We ran r2SCAN on r2SCAN+rVV10 geometries on a slab model of the antipolar orthorhombic Pbca HfO2 (001) surface (free-standing, 6 cation layers) (indexed on a 10.0 × 5.2 × 5.0 Å cell, bare, doped with 1 Al for Hf and 1 interstitial H per 52 Å² cell, dopants in the middle layers) (remark: not checked against measurements) and found that its solution energy (taking up corundum and H2O and giving off monoclinic HfO2) is 1.072 eV per Al and its magnitude of the change on doping in the vacuum-level step is 0.88 eV.